Computed values

## Co2V2Zn (P4/mbm, No. 127), (101) face, 9.9 Å slab
BEEF-vdW results
E_vac − EF: 4.19 eV

## Cu6PdPt5 (P2/m, No. 10), (001) face, 19.5 Å slab
HSE12s results
density of states within about 0.2 eV of the Fermi energy: 0.343 states/eV per atom

## Ni2AsPO8 (Imm2)
GGA-PBEsol results
largest normal-mode wavenumber at the simulation cell's Brillouin-zone center: 806.1 cm-1
largest local spin magnetic moment μ_spin: 0.807 μ_B

## CdMgS8Zn6 (P-42m, No. 111), neutral zinc on the sulfur site (Zn_S) (next to 1 Mg and 3 Zn), 32-atom cell, chemical potentials of the pure elements
DFT-LDA results
remark: doubtful: it includes the strain energy of another functional's geometry
E_f: 4.91 eV

## AlCoNi (I4_1md, No. 109), germanium-for-aluminum substitution (Ge_Al) (next to 2 Al, 6 Co and 4 Ni), x_Ge = 12.5%
r²SCAN results
unit-cell parameter a: 3.521 angstrom
c-axis length: 22.37 angstrom
mean dopant-site bond length (CN = 12): 2.556 angstrom
relative change in mean atomic volume: 0.159 %

## Co2Rh (P4/nmm, No. 129), (100) face, 6.5 Å slab
GGA-PBEsol results
avg. NN distance rNN: 2.399 angstrom
slab thickness between the outermost nuclei: 5.097 angstrom
shortest nearest-neighbor distance: 2.329 angstrom

## Ru4Si3Ti (Pmmm, No. 47)
r²SCAN results
polycrystalline shear modulus in the Voigt-Reuss-Hill approximation: 116.5 GPa
isotropic Young's modulus in the Voigt–Reuss–Hill (VRH) scheme: 305.3 GPa
νH: 0.310
polycrystalline longitudinal sound velocity: 6.987 km s⁻¹
transverse elastic wave velocity in the polycrystal: 3.668 km s⁻¹
ΘD (elastic): 521.4 K

## CaI4Li2 (C2/m, No. 12)
HSE12s results
calculated band gap: 5.13 eV

## GaMgPd (P-6m2, No. 187), neutral palladium vacancy (V_Pd), supercell size: 36 atoms
r²SCAN results
density of states within about 0.4 eV of the Fermi energy: 0.324 states/eV per atom

## γ′-Co3Ta, copper-for-cobalt substitution (Cu_Co), 1 in every 24 substituted
GGA-PBEsol results
unit-cell parameter a: 3.594 angstrom
mean dopant-site bond length (CN = 12): 2.560 angstrom
relative change in mean atomic volume: 0.433 %

## Ga2La5Sn (I4/mcm, No. 140), neutral interstitial hydrogen atom (H_i), 32-atom cell, chemical potentials of the pure elements
SevenNet-0 (machine-learned potential) results
E_f: -0.89 eV

## La8Pt2Ru3 (P-1, No. 2), neutral platinum on the lanthanum site (Pt_La) (next to 2 Pt and 2 Ru), supercell size: 26 atoms
r²SCAN results
density of states within about 0.4 eV of the Fermi energy: 0.698 states/eV per atom

## Cu3Sn, slab cut parallel to the (001) plane, about 10 Å thick, with indium in place of the outermost tin
HSE results
calculated band gap: 0.00 eV

## BiMgPd5 (P4/mmm, No. 123), neutral magnesium self-interstitial (Mg_i), 28-atom cell, chemical potentials of the pure elements
r²SCAN results
E_f: -1.51 eV

## Hf2In3Ti4 (C2/m, No. 12), neutral interstitial oxygen atom (O_i), 27-atom cell, chemical potentials of the pure elements
GGA-PBEsol results
E_f: -4.63 eV

## K2PbSeTe (P2_1/m, No. 11), (010) face, 11.3 Å slab
HSE results
calculated Eg^dir: 1.943 eV

## CoCu5Y6 (Immm, No. 71), (001) face, 14.4 Å slab
r2SCAN+rVV10 results
density of states within about 0.2 eV of the Fermi energy: 0.709 states/eV per atom

## Ga3PtZr2 (P6_3/mmc, No. 194)
r2SCAN+SOC results
density of states within about 0.4 eV of the Fermi energy: 0.707 states/eV per atom

## Au3SnSb2 (Fmmm)
HISS results
density of states within about 0.4 eV of the Fermi energy: 0.318 states/eV per atom

## HfPtSe6Sn (R3, No. 146), free-standing 2D crystal, thickness of 2 layers
optB88-vdW results
electron affinity: 5.01 eV

## MnV2O4 (I41/amd)
r²SCAN results
remark: not the ground state; doubtful: the cells may differ in a second way, such as a distortion that only some of them made, so their differences needn't come from the stated change
density of states within about 0.4 eV of the Fermi energy: 0.569 states/eV per atom

## HNbPo2 (R3m, No. 160), free-standing 2D crystal, number of layers: 1
rev-vdW-DF2 results
cleaving energy: 0.38 J/m^2

## NiRh3Zn4 (P4/mmm, No. 123), manganese-for-nickel substitution (Mn_Ni), 1 in every 4 substituted
GGA-PBEsol results
substitutional energy: 0.70 eV

## TaRh3 (P63/mmc)
r2SCAN-L results
remark: doubtful: it includes the strain energy of another functional's geometry
formation energy per atom: -0.55 eV atom⁻¹

## La4Co3NiO10 (P-1)
MACE-MPA-0 (machine-learned potential) results
polycrystalline shear modulus in the Voigt-Reuss-Hill approximation: 35.14 GPa
isotropic Young's modulus in the Voigt–Reuss–Hill (VRH) scheme: 95.03 GPa
largest normal-mode wavenumber at the simulation cell's Brillouin-zone center: 538.1 cm-1
mixing energy relative to La2Ni2O5 and La2Co2O5 in the C2/c structure: -3.735 meV per atom
νH: 0.352
polycrystalline longitudinal sound velocity: 4.872 km s⁻¹

## CsCl-type ruthenium monoaluminide
rVV10 results
density of states within about 0.4 eV of the Fermi energy: 0.763 states/eV per atom

## NbSnTiV (F-43m, No. 216)
GGA-PBEsol results
density of states within about 0.2 eV of the Fermi energy: 0.513 states/eV per atom
⟨vF⟩: 2.300 10⁵ m/s
near-EF spin polarization: -17.76 %
polycrystalline shear modulus in the Voigt-Reuss-Hill approximation: 46.50 GPa
isotropic Young's modulus in the Voigt–Reuss–Hill (VRH) scheme: 126.5 GPa
C11: 192.2 GPa

## Pt2Pd2Sn (C2/m), (001) surface, 13.3 Å film
r²SCAN results
avg. NN distance rNN: 2.720 angstrom
slab thickness between the outermost nuclei: 11.93 angstrom
shortest nearest-neighbor distance: 2.667 angstrom

## W3Mo3Al2 (Pmm2)
r2SCAN+SOC results
density of states within about 0.4 eV of the Fermi energy: 0.403 states/eV per atom

## Ba3SrZn8Al2Sn6 (Fmm2)
PET-MAD-S 1.6 (machine-learned potential) results
bulk modulus: 50 GPa

## AlCoTi (I4mm, No. 107)
BEEF-vdW results
remark: doubtful: it includes the strain energy of another functional's geometry
formation energy per atom: -0.43 eV atom⁻¹

## AlO6TaZr (P4_2nm, No. 102), neutral oxygen self-interstitial (O_i), supercell size: 36 atoms
HSE results
calculated largest gap near EF: 4.797 eV
calculated highest occupied to lowest unoccupied eigenvalue gap: 4.797 eV